Q: What does HSE06 give for Ti$_{2}$NiLi$_{5}$ intermetallic (space group I4/mmm)?
A: The lowest optical-branch frequency at the BZ center (negative for an imaginary mode) is 68.07 cm⁻¹.

Q: What does HSE06+D3(BJ) give for C28H22O2S4 (space group P21/c) (at 0.5 GPa) (remark: doubtful: the cell isn't fully relaxed)?
A: The lowest optical-branch frequency at the BZ center (negative for an imaginary mode) is 19.31 cm⁻¹.

Q: What does MACE-MPA-0 (machine-learned potential) give for CoNiGeSi (space group Pm)?
A: The lowest optical-branch frequency at the BZ center (negative for an imaginary mode) is 125.2 cm⁻¹.

Q: What does PBEsol give for Ti$_{3}$MoC$_{4}$ (titanium molybdenum carbide) (space group R$\bar{3}$m)?
A: The lowest optical-branch frequency at the BZ center (negative for an imaginary mode) is 128.2 cm⁻¹.

Q: What does MACE-MPA-0 (machine-learned potential) give for Pb$_{3}$Si$_{3}$C$_{8}$ (space group R3m) (remark: doubtful: it relaxed to a cell whose proportions differ from the given one's by over 8%)?
A: The lowest optical-branch frequency at the BZ center (negative for an imaginary mode) is 23.51 cm⁻¹.

Task: estimate the EAM (force field) result for MoPt$_{4}$Ni$_{3}$ intermetallic (space group I4/mmm).
Answer: lowest optical-branch frequency at the BZ center (negative for an imaginary mode) 77.85 cm⁻¹

Q: What does HSE06 give for Mo$_{2}$P (molybdenum phosphide) (space group I4/mcm)?
A: The lowest optical-branch frequency at the BZ center (negative for an imaginary mode) is 150.0 cm⁻¹.

Task: estimate the PET-OMAD-S (machine-learned potential) result for Li$_{4}$HfS$_{4}$ (lithium hafnium sulfide) (space group I$\bar{4}$2m).
Answer: lowest optical-branch frequency at the BZ center (negative for an imaginary mode) 112.0 cm⁻¹

Task: estimate the PBEsol result for La6As3PSe2 (space group C2/m).
Answer: lowest optical-branch frequency at the BZ center (negative for an imaginary mode) 61.67 cm⁻¹

Task: estimate the r2SCAN+D3(BJ) result for C$_{5}$H$_{4}$Br$_{2}$OS$_{2}$ (space group C2/c) (under 1 GPa).
Answer: lowest optical-branch frequency at the BZ center (negative for an imaginary mode) 47.63 cm⁻¹

Q: What does PET-OMAD-S (machine-learned potential) give for ZrTa$_{3}$Sn$_{2}$ intermetallic (space group Fmm2)?
A: The lowest optical-branch frequency at the BZ center (negative for an imaginary mode) is 42.39 cm⁻¹.

Q: What does SevenNet-l3i5 (machine-learned potential) give for FeIrSe$_{3}$ (iron iridium selenide) (space group Cmc2$_{1}$)?
A: The lowest optical-branch frequency at the BZ center (negative for an imaginary mode) is 55.21 cm⁻¹.

Task: estimate the PET-OMAD-S+D3(BJ) (machine-learned potential) result for AlGaS$_{2}$ (aluminum gallium sulfide) (space group Cm).
Answer: lowest optical-branch frequency at the BZ center (negative for an imaginary mode) 65.93 cm⁻¹

Task: estimate the PET-OMAD-S (machine-learned potential) result for Au2CuIn (space group Pmmn).
Answer: lowest optical-branch frequency at the BZ center (negative for an imaginary mode) 44.38 cm⁻¹

Q: What does PBEsol give for VReFe$_{4}$ intermetallic (space group F$\bar{4}$3m)?
A: The lowest optical-branch frequency at the BZ center (negative for an imaginary mode) is 46.35 cm⁻¹.

Task: estimate the MACE-MPA-0 (machine-learned potential) result for Nb$_{8}$AlCo$_{3}$Mo$_{4}$ intermetallic (space group Pm$\bar{3}$m).
Answer: lowest optical-branch frequency at the BZ center (negative for an imaginary mode) 118.9 cm⁻¹

Q: What does PBEsol give for hexagonal La2O3 (space group P-3m1) (-2% biaxial strain in the (11-20) plane)?
A: The lowest optical-branch frequency at the BZ center (negative for an imaginary mode) is 107.7 cm⁻¹, the orientationally averaged electronic relative permittivity ε$_{r}$,∞ is 4.922 and the orientationally averaged refractive index in the long-wavelength limit is 2.219.
Measurements on unstrained La2O3 (P-3m1) find an electronic permittivity of 4 (refractive index squared) and a refractive index of 1.89 (at 2000 nm).

Task: estimate the PET-MAD-S 1.6 (machine-learned potential) result for YGa$_{12}$ intermetallic (space group Fm$\bar{3}$m).
Answer: lowest optical-branch frequency at the BZ center (negative for an imaginary mode) 23.98 cm⁻¹

Q: What does PET-OMat-S (machine-learned potential) give for ZrSiC$_{2}$ (space group P6$_{3}$mc)?
A: The lowest optical-branch frequency at the BZ center (negative for an imaginary mode) is 52.88 cm⁻¹.

Task: estimate the r²SCAN result for HfZrIr$_{2}$Co$_{2}$Tl$_{2}$ (space group P$\bar{4}$m2).
Answer: lowest optical-branch frequency at the BZ center (negative for an imaginary mode) 54.43 cm⁻¹

Task: estimate the PBEsol result for HfTiMoCo intermetallic (space group P4mm).
Answer: lowest optical-branch frequency at the BZ center (negative for an imaginary mode) 105.3 cm⁻¹

Q: What does GFN1-xTB (tight binding) give for GaB$_{3}$N$_{3}$P (space group Amm2) (remark: doubtful: it relaxed to a cell whose proportions differ from the given one's by over 8%)?
A: The lowest optical-branch frequency at the BZ center (negative for an imaginary mode) is -58.08 cm⁻¹.

Task: estimate the rVV10 result for Ca$_{6}$SO$_{2}$Br$_{6}$ (space group P$\bar{3}$1m).
Answer: lowest optical-branch frequency at the BZ center (negative for an imaginary mode) 54.58 cm⁻¹

Task: estimate the PET-OMat-S (machine-learned potential) result for LaCsSe2 (space group R-3m).
Answer: lowest optical-branch frequency at the BZ center (negative for an imaginary mode) 49.71 cm⁻¹

Task: estimate the SevenNet-l3i5 (machine-learned potential) result for HfWMn$_{4}$ intermetallic (space group F$\bar{4}$3m).
Answer: lowest optical-branch frequency at the BZ center (negative for an imaginary mode) 105.1 cm⁻¹

Q: What does HSE06 give for VCu$_{7}$ intermetallic (space group Fm$\bar{3}$m)?
A: The lowest optical-branch frequency at the BZ center (negative for an imaginary mode) is 96.77 cm⁻¹.

Q: What does rev-vdW-DF2 give for Ca$_{2}$Al$_{2}$S$_{5}$ (calcium aluminum sulfide) (space group P$\bar{3}$m1)?
A: The lowest optical-branch frequency at the BZ center (negative for an imaginary mode) is 54.24 cm⁻¹.

Task: estimate the PET-OMAD-S (machine-learned potential) result for Cu$_{2}$In$_{4}$AsPSe$_{4}$ (space group C222).
Answer: lowest optical-branch frequency at the BZ center (negative for an imaginary mode) 45.76 cm⁻¹

Task: estimate the PBEsol result for CrNi$_{3}$S$_{4}$ (chromium nickel sulfide) (space group P$\bar{4}$3m).
Answer: lowest optical-branch frequency at the BZ center (negative for an imaginary mode) 101.2 cm⁻¹

Q: What does SevenNet-0 (machine-learned potential) give for La$_{2}$LuNi$_{9}$ intermetallic (space group R$\bar{3}$m)?
A: The lowest optical-branch frequency at the BZ center (negative for an imaginary mode) is 59.10 cm⁻¹.

Task: estimate the SevenNet-0 (machine-learned potential) result for UCuGa intermetallic (space group P6$_{3}$/mmc).
Answer: lowest optical-branch frequency at the BZ center (negative for an imaginary mode) 43.27 cm⁻¹

Task: estimate the PBEsol result for Ti$_{2}$Cr$_{2}$C$_{3}$ (titanium chromium carbide) (space group R$\bar{3}$m).
Answer: lowest optical-branch frequency at the BZ center (negative for an imaginary mode) 83.81 cm⁻¹